[r2SCAN] ScNiGa4 (space group Cmcm): elastic constant (C11) = 172 GPa, elastic constant (C12) = 51.1 GPa, elastic constant (C13) = 88.5 GPa, elastic constant (C22) = 209 GPa, elastic constant (C23) = 70.9 GPa, elastic constant (C33) = 142 GPa
[r2SCAN] SrLaN4 (space group C2): elastic constant (C44) = 62.5 GPa, elastic constant (C55) = 48.3 GPa, elastic constant (C66) = 47.2 GPa, elastic constant (C15) = -29.5 GPa, elastic constant (C25) = 24.7 GPa, elastic constant (C35) = -4.0 GPa